Computed values

Task: estimate the r²SCAN result for CsRb2At3 (space group P-3m1) (-0.5% biaxial strain in the (0001) plane).
Answer: relative change in the (0001) interplanar spacing 0.620 %

Task: estimate the LDA result for Zn4S2SeTe (space group #6) (-0.8% uniaxial strain along [100]).
Answer: volume 21.4 Å3/atom

Q: What does HSE06 give for ZrCu4Ga (space group F-43m)?
A: The calculated E_g is 0.00 eV.

Q: What does r2SCAN+D3(BJ) give for As4Te3 (space group #166) (at 1.5 GPa)?
A: The lowest optical phonon frequency at Γ (imaginary shown as negative) is 40.79 cm-1.

Task: estimate the r²SCAN result for La2Ag3AuSi4 (space group C222).
Answer: mean separation ⟨d⟩ between gold and its 4 closest neighbors 2.595 Å

Q: What does PBEsol give for Y4As3N (space group #221)?
A: The ΔE_f is -1.36 eV/atom.

Q: What does PET-OMat-S (machine-learned potential) give for V2NbN (space group #12)?
A: The volume is 12.6 Å3/atom.

Task: estimate the SevenNet-0 (machine-learned potential) result for Pt4Pd3Al (space group I4/mmm).
Answer: ΔE_f -0.37 eV/atom

Task: estimate the r²SCAN result for PoGa2S4 (space group #87) (+3.6% biaxial strain in the (001) plane, other dimensions held).
Answer: lowest optical phonon frequency at Γ (imaginary shown as negative) 87.60 cm-1, mean electronic dielectric constant ε_∞ 6.186, n_avg (long-wavelength limit, mean over directions) 2.487 and signed birefringence (n_ε − n_ω) -0.391

Q: What does MACE-MPA-0 (machine-learned potential) give for ZnAu2Pd (space group #119)?
A: The bulk modulus is 129 GPa.

Q: What does LDA give for ZrHfCo4Si4 (space group #65)?
A: The density of states within about 0.2 eV of the Fermi energy is 0.522 states/eV per atom.

Q: What does PBEsol give for Ga2Ni2RuCuTa2 (space group #21)?
A: The density of states within about 0.2 eV of the Fermi energy is 0.508 states/eV per atom, the polycrystalline shear modulus in the Voigt-Reuss-Hill approximation is 60.83 GPa, the polycrystalline Young's modulus (Hill) is 166.5 GPa, the Poisson's ratio (Voigt–Reuss–Hill average) is 0.368, the speed of sound (longitudinal, polycrystalline) is 4.932 km s⁻¹ and the polycrystalline transverse sound velocity is 2.252 km s⁻¹.

Q: What does MACE-MPA-0 (machine-learned potential) give for Ag4AlCa (space group #216) (remark: without LO-TO splitting)?
A: The highest-frequency Γ mode without LO–TO splitting is 211 cm-1.

Task: estimate the r²SCAN result for Ti3C2Ga MAX phase.
Answer: calculated E_g 0.00 eV

Q: What does HISS give for Co2PtNiAl2 (space group P-4m2) (remark: doubtful)?
A: The spin polarization around the Fermi energy is -13.04 % and the maximum site-projected spin moment is 1.834 μ_B.

Q: What does PET-OMAD-S (machine-learned potential) give for Ga3BN4 (space group #215)?
A: The orientation-averaged phonon thermal conductivity at room temperature is 73.14 W/mK and the mean κ_lat of the monoisotopic crystal at room temperature is 82.15 W/mK.